Simulation summary

a mean-field microkinetic model on optB88-vdW//rev-vdW-DF2 (worse than guessing on published processes) gives thermal ALD of Al3Ti on Al-terminated Al3Ti(110) from Ti(CH3)Cl3, then Al(N(CH3)2)3, then H2 (doses: 10 Pa for 2 s then 100 Pa for 10 s then 100 Pa for 10 s, with 5 s purges) (remark: this model missed its lab check; growth from the precursor alone may be false; the model has no sink for the precursor's carbon, so any that stays limits growth; saturation is unsure, as dense layers rebuild the surface; self-limited growth, with solid TiC favoured) a net growth per cycle (GPC) of Ti at 400 °C of 0.23 atoms/nm².